Relaxed structures from a DFT study of these cases:
- cleavage on the (111) plane of BAs (F-43m)
- the (111) surface of BAs (F-43m); cut between atomic planes 2.07 Å apart, with B outermost on one side and As on the other

They can include metastable forms, forms that only their symmetry keeps from distorting, and reference structures, such as a clean host or a free molecule. Many lattices were held, and may come from another functional. Learned potentials proposed many of the starting structures, and made any amorphous part.

A slab (7 As and 7 B atoms), relaxed in r2SCAN with the first 4 atoms held:
14
Lattice="3.3842 0 0 1.6921 2.9308 0 0 0 29.8" pbc="T T F"
B 1.692 0.977 12.467
As 1.692 0.977 14.54
B 3.384 1.954 15.23
As 3.384 1.954 17.303
As 1.692 0.977 6.315
B 3.384 1.954 6.92
As 3.384 1.954 9.023
B 0 0 9.7
As 0 0 11.776
B 0 0 17.99
As 0 0 20.074
B 1.692 0.977 20.74
As 1.692 0.977 22.901
B 3.384 1.954 23.253

A slab (7 As and 7 B atoms, net moment 0.8 μB), relaxed in r2SCAN with the first 4 atoms held:
14
Lattice="3.3842 0 0 1.6921 2.9308 0 0 0 29.8" pbc="T T F"
B 1.691 0.978 12.467
As 1.691 0.978 14.54
B 3.383 1.955 15.23
As 3.383 1.955 17.303
As 1.691 0.978 6.314
B 3.383 1.955 6.917
As 3.383 1.955 9.023
B 3.383 0.001 9.699
As 3.383 0.001 11.777
B 3.383 0.001 17.99
As 3.383 0.001 20.07
B 1.691 0.978 20.736
As 1.691 0.978 22.879
B 3.383 1.955 23.302

A slab (14 As and 14 B atoms, net moment 1.5 μB), relaxed in r2SCAN with the first 8 atoms held:
28
Lattice="3.3842 0 0 0 5.8616 0 0 0 29.8" pbc="T T F"
B 1.692 0.977 12.467
B 0 3.908 12.467
As 1.692 0.977 14.54
As 0 3.908 14.54
B 0 1.954 15.23
B 1.692 4.885 15.23
As 0 1.954 17.303
As 1.692 4.885 17.303
As 1.692 0.977 6.316
As 0 3.908 6.316
B 0 1.954 6.917
B 1.692 4.885 6.917
As 0 1.954 9.023
As 1.692 4.885 9.023
B 0 0 9.699
B 1.692 2.931 9.699
As 0 0 11.777
As 1.692 2.931 11.777
B 0 0 17.989
B 1.692 2.931 17.989
As 0 0 20.07
As 1.692 2.931 20.07
B 1.692 0.977 20.735
B 0 3.908 20.735
As 1.692 0.977 22.877
As 0 3.908 22.877
B 0 1.954 23.301
B 1.692 4.885 23.301

A slab (28 As and 28 B atoms, net moment 3 μB), relaxed in r2SCAN with the first 16 atoms held:
56
Lattice="6.7684 0 0 3.3842 5.8616 0 0 0 29.8" pbc="T T F"
B 1.692 0.977 12.467
B 5.076 0.977 12.467
B 3.384 3.908 12.467
B 6.768 3.908 12.467
As 1.692 0.977 14.54
As 5.076 0.977 14.54
As 3.384 3.908 14.54
As 6.768 3.908 14.54
B 3.384 1.954 15.23
B 6.768 1.954 15.23
B 5.076 4.885 15.23
B 8.46 4.885 15.23
As 3.384 1.954 17.303
As 6.768 1.954 17.303
As 5.076 4.885 17.303
As 8.46 4.885 17.303
As 1.692 0.977 6.316
As 5.076 0.977 6.316
As 3.384 3.908 6.316
As 6.768 3.908 6.316
B 3.384 1.954 6.917
B 6.768 1.954 6.917
B 5.076 4.885 6.917
B 8.46 4.885 6.917
As 3.384 1.954 9.023
As 6.768 1.954 9.023
As 5.076 4.885 9.023
As 8.46 4.885 9.023
B 0 0 9.699
B 3.384 0 9.699
B 1.692 2.931 9.699
B 5.076 2.931 9.699
As 0 0 11.777
As 3.384 0 11.777
As 1.692 2.931 11.777
As 5.076 2.931 11.777
B 0 0 17.989
B 3.384 0 17.989
B 1.692 2.931 17.989
B 5.076 2.931 17.989
As 0 0 20.07
As 3.384 0 20.07
As 1.692 2.931 20.07
As 5.076 2.931 20.07
B 1.692 0.977 20.735
B 5.076 0.977 20.735
B 3.384 3.908 20.735
B 6.768 3.908 20.735
As 1.692 0.977 22.877
As 5.076 0.977 22.877
As 3.384 3.908 22.877
As 6.768 3.908 22.877
B 3.384 1.954 23.301
B 6.768 1.954 23.301
B 5.076 4.885 23.301
B 8.46 4.885 23.301

A slab (28 As and 28 B atoms), relaxed in r2SCAN with the first 16 atoms held:
56
Lattice="6.7684 0 0 3.3842 5.8616 0 0 0 29.8" pbc="T T F"
B 1.691 0.977 12.467
B 5.075 0.977 12.467
B 3.383 3.908 12.467
B 6.768 3.908 12.467
As 1.691 0.977 14.54
As 5.075 0.977 14.54
As 3.383 3.908 14.54
As 6.768 3.908 14.54
B 3.383 1.954 15.23
B 6.768 1.954 15.23
B 5.075 4.885 15.23
B 8.46 4.885 15.23
As 3.383 1.954 17.303
As 6.768 1.954 17.303
As 5.075 4.885 17.303
As 8.46 4.885 17.303
As 1.691 0.976 6.307
As 5.075 0.976 6.307
As 3.383 3.907 6.31
As 6.768 3.907 6.31
B 3.383 1.954 6.909
B 6.768 1.954 6.909
B 5.075 4.885 6.909
B 8.46 4.885 6.909
As 3.383 1.953 9.02
As 6.768 1.953 9.02
As 5.075 4.884 9.021
As 8.46 4.884 9.021
B 3.383 0 9.696
B 6.768 0 9.696
B 1.691 2.93 9.695
B 5.075 2.93 9.695
As 5.075 2.931 11.778
As 8.46 2.931 11.778
As 3.383 5.861 11.778
As 6.768 5.861 11.778
B 3.383 0.007 17.932
B 6.768 0.007 17.932
B 1.691 2.921 18.06
B 5.075 2.921 18.06
As 3.383 0.015 19.948
As 6.768 0.015 19.948
As 1.691 2.912 20.2
As 5.075 2.912 20.2
B 1.691 0.857 20.828
B 5.075 0.857 20.828
B 3.383 3.984 20.768
B 6.768 3.984 20.768
B 1.691 0.253 22.488
B 5.075 0.253 22.488
As 3.383 4.848 22.725
As 6.768 4.848 22.725
B 3.383 2.972 23.466
B 6.768 2.972 23.466
As 1.691 1.94 23.773
As 5.075 1.94 23.773

A slab (28 As and 28 B atoms), relaxed in r2SCAN with the first 16 atoms held:
56
Lattice="6.7684 0 0 3.3842 5.8616 0 0 0 32.5" pbc="T T F"
As 1.692 0.977 14.54
As 5.076 0.977 14.54
As 3.384 3.908 14.54
As 6.768 3.908 14.54
B 3.384 1.954 15.23
B 6.768 1.954 15.23
B 5.076 4.885 15.23
B 8.46 4.885 15.23
As 3.384 1.954 17.303
As 6.768 1.954 17.303
As 5.076 4.885 17.303
As 8.46 4.885 17.303
B 0 0 17.994
B 3.384 0 17.994
B 1.692 2.931 17.994
B 5.076 2.931 17.994
As 1.691 0.347 6.524
As 8.459 3.68 6.546
B 2.624 2 7.179
B 7.526 2 7.179
As 5.075 4.981 8.933
As 3.38 1.955 9.048
As 6.771 1.955 9.048
As 8.46 4.791 8.989
B 5.075 2.987 9.601
B 6.79 5.847 9.674
B 10.129 5.848 9.675
B 1.691 2.906 9.827
As 5.075 2.954 11.738
As 1.691 2.919 11.835
As 6.776 5.847 11.765
As 10.142 5.848 11.766
B 5.075 0.982 12.446
B 1.691 0.955 12.468
B 3.386 3.904 12.475
B 6.764 3.905 12.474
As 0.02 0.011 20.056
As 5.096 2.941 20.056
As 8.452 2.926 20.079
As 6.76 5.856 20.079
B 5.072 0.975 20.684
B 3.38 3.906 20.683
B 1.703 0.983 20.841
B 6.779 3.914 20.842
As 5.095 0.984 22.699
As 3.403 3.914 22.699
As 1.719 0.989 22.987
As 6.795 3.919 22.988
B 6.716 1.92 23.59
B 3.454 1.995 23.573
B 5.023 4.851 23.589
B 8.53 4.925 23.573
B 4.283 2.455 24.967
B 9.359 5.385 24.967
As 6.107 1.564 25.634
As 4.415 4.495 25.634

A slab (28 As and 28 B atoms, net moment 1 μB), relaxed in r2SCAN with the first 16 atoms held:
56
Lattice="6.7684 0 0 3.3842 5.8616 0 0 0 32.5" pbc="T T F"
As 1.692 0.977 14.54
As 5.076 0.977 14.54
As 3.384 3.908 14.54
As 6.768 3.908 14.54
B 3.384 1.954 15.23
B 6.768 1.954 15.23
B 5.076 4.885 15.23
B 8.46 4.885 15.23
As 3.384 1.954 17.303
As 6.768 1.954 17.303
As 5.076 4.885 17.303
As 8.46 4.885 17.303
B 0 0 17.994
B 3.384 0 17.994
B 1.692 2.931 17.994
B 5.076 2.931 17.994
As 1.69 0.319 6.528
As 8.458 3.686 6.554
B 2.625 1.992 7.179
B 7.524 1.992 7.179
As 5.075 4.986 8.92
As 8.459 4.784 8.987
As 3.372 1.953 9.053
As 6.777 1.953 9.053
B 5.074 2.986 9.594
B 6.788 5.847 9.675
B 10.129 5.847 9.676
B 1.69 2.905 9.834
As 5.075 2.956 11.734
As 1.691 2.922 11.841
As 6.776 5.849 11.764
As 10.142 5.849 11.765
B 5.074 0.985 12.447
B 1.691 0.958 12.469
B 3.386 3.907 12.476
B 6.763 3.907 12.476
As 0.02 0.012 20.055
As 5.096 2.942 20.055
As 8.451 2.925 20.078
As 6.76 5.856 20.078
B 5.072 0.976 20.685
B 3.38 3.907 20.684
B 1.703 0.983 20.842
B 6.779 3.914 20.842
As 5.094 0.983 22.7
As 3.402 3.914 22.699
As 1.717 0.988 22.987
As 6.793 3.919 22.987
B 6.714 1.92 23.591
B 3.451 1.994 23.576
B 5.022 4.851 23.591
B 8.527 4.924 23.576
B 4.283 2.449 24.968
B 9.359 5.379 24.968
As 6.108 1.564 25.636
As 4.416 4.495 25.636

A slab (14 As and 14 B atoms), relaxed in r2SCAN with the first 8 atoms held:
28
Lattice="3.3842 0 0 0 5.8616 0 0 0 29.8" pbc="T T F"
B 1.692 0.977 12.467
B 3.384 3.908 12.467
As 1.692 0.977 14.54
As 3.384 3.908 14.54
B 3.384 1.954 15.23
B 1.692 4.885 15.23
As 3.384 1.954 17.303
As 1.692 4.885 17.303
As 1.692 0.978 6.308
As 3.384 3.907 6.314
B 3.384 1.952 6.91
B 1.692 4.886 6.909
As 3.384 1.955 9.021
As 1.692 4.886 9.022
B 3.384 0.001 9.696
B 1.692 2.932 9.696
As 3.384 0.001 11.778
As 1.692 2.931 11.778
B 1.692 2.933 17.929
B 3.384 0.001 18.067
As 1.692 2.923 19.944
As 3.384 0.011 20.209
B 3.384 3.836 20.702
B 1.692 1.068 20.904
B 1.692 1.717 22.6
As 3.384 3.03 22.625
B 1.692 0.234 23.302
As 3.384 5.129 23.956
